First-principles data

HSE06 gives a neutral Au interstitial in YAu2Ga2 [I4/mmm] (25-atom cell, from the pure elements) (remark: doubtful: it includes the strain energy of another functional's geometry) a ΔE_f of 1.07 eV.

PBEsol gives neutral antisite Co on the vanadium sublattice (Co_V) in MgVCo2 [No. 123] (pure-element reservoirs, 32-atom supercell) a ΔE_f of 0.91 eV.

r2SCAN+D4+SOC gives a neutral Ga vacancy (V_Ga) (site 1 of 3) in ordered In0.375Ga0.375Al0.25Sb [No. 8] (pure-element reservoirs, 48-atom supercell) (remark: doubtful: it includes the strain energy of another functional's geometry) a ΔE_f of 2.27 eV.

HSE06 predicts that a neutral Al vacancy (V_Al) (site 1 of 3) in ordered In1.5Al1.5NAs2 [No. 156] (pure-element reservoirs, 36-atom supercell) (remark: doubtful: it includes the strain energy of another functional's geometry) has a ΔE_f of 4.25 eV.

PET-OMat-S (machine-learned potential) gives neutral interstitial B (B_i) in SrNi3Si2 [No. 194] (pure-element reservoirs, 36-atom supercell) a ΔE_f of 1.34 eV.

PBEsol gives neutral antisite Si on the Ir sublattice (Si_Ir) (site 1 of 3) in La2Ir3CoSi4 [No. 115] (pure-element reservoirs, 30-atom supercell) a ΔE_f of 1.48 eV.

SevenNet-l3i5 (machine-learned potential) gives a neutral Cr vacancy (V_Cr) in TaWCr2 [No. 123] (pure-element reservoirs, 32-atom supercell) a ΔE_f of 1.52 eV.

r2SCAN predicts that a neutral Al vacancy in Pb2AlTaO6 [R-3] (40-atom cell, from the pure elements) has a ΔE_f of 12.35 eV.

r2SCAN+SOC predicts that a neutral Ru vacancy (V_Ru) (site 1 of 3) in Sc4Ru3Pd [No. 123] (pure-element reservoirs, 32-atom supercell) has a ΔE_f of 1.94 eV.

PET-MAD-S 1.6 (machine-learned potential) predicts that a neutral Pb vacancy in Sc2Pd2Pb [P4/mbm] (30-atom cell, from the pure elements) has a ΔE_f of 2.33 eV.

MACE-MPA-0 (machine-learned potential) gives a neutral S-on-Mo antisite (next to 4 S and 2 Se) in Nb2Mo3S7Se3 [Cm] (45-atom cell, from the pure elements) (remark: doubtful: it includes the strain energy of another functional's geometry) a ΔE_f of 4.64 eV.

PET-MAD-S 1.6+D3(BJ) (machine-learned potential) gives neutral antisite Ga on the In sublattice (Ga_In) (site 1 of 2) in ordered In0.25Ga0.375Al0.375Sb [No. 1] (pure-element reservoirs, 32-atom supercell) a ΔE_f of -0.05 eV.

PBEsol predicts that neutral antisite Pb on the Se sublattice (Pb_Se) (next to 2 Cd and 4 Sn) in PbCdSn2Se4 [No. 47] (pure-element reservoirs, 32-atom supercell) (remark: doubtful) has a ΔE_f of 1.89 eV.

SCAN+rVV10 predicts that neutral interstitial O (O_i) in RaHfS3 [No. 38] (pure-element reservoirs, 30-atom supercell) (remark: doubtful: it includes the strain energy of another functional's geometry) has a ΔE_f of -1.28 eV.

r2SCAN predicts that a neutral Fe vacancy (V_Fe) in Ba3CaFe2O9 [No. 164] (pure-element reservoirs, 30-atom supercell) has a ΔE_f of 10.48 eV.

r2SCAN+D4 gives a neutral As vacancy (V_As) in ordered In0.5Ga0.5As0.5Sb0.5 [No. 17] (pure-element reservoirs, 32-atom supercell) a ΔE_f of 2.78 eV.

r2SCAN+rVV10 predicts that a neutral Zn vacancy (V_Zn) in Sc3Co2Zn3 [No. 189] (pure-element reservoirs, 24-atom supercell) has a ΔE_f of 1.34 eV.

r2SCAN+rVV10 predicts that a neutral H interstitial in VFe2Ni [P4/mmm] (32-atom cell, from the pure elements) (remark: doubtful: it includes the strain energy of another functional's geometry) has a ΔE_f of -0.01 eV.

PET-OMAD-S (machine-learned potential) predicts that a neutral La vacancy (V_La) (next to 3 Al and 4 Si) in La2AlSi [No. 38] (pure-element reservoirs, 48-atom supercell) has a ΔE_f of 2.30 eV.

PBEsol gives a neutral Te-on-S antisite (site 2 of 3) in Pb2Cd2S3Te [Pm] (32-atom cell, from the pure elements) a ΔE_f of 0.66 eV.

SOGGA gives a neutral Hg vacancy (V_Hg) (site 1 of 2) in ordered Cd0.6Hg0.4Te [No. 8] (pure-element reservoirs, 30-atom supercell) (remark: doubtful: it includes the strain energy of another functional's geometry) a ΔE_f of 1.99 eV.

HSE06 predicts that a neutral Zn vacancy (V_Zn) (site 1 of 3) in PtZn3 [No. 12] (platinum-rich, 32 atoms/cell) (remark: doubtful: it includes the strain energy of another functional's geometry) has a ΔE_f of 0.09 eV.

PBEsol gives a neutral Bi vacancy (V_Bi) in Sc4BiSe2 [No. 11] (pure-element reservoirs, 28-atom supercell) a ΔE_f of 2.92 eV.

PBEsol gives neutral antisite Pd on the Cu sublattice (Pd_Cu) in LaPd8Cu4 [No. 12] (pure-element reservoirs, 26-atom supercell) a ΔE_f of 0.34 eV.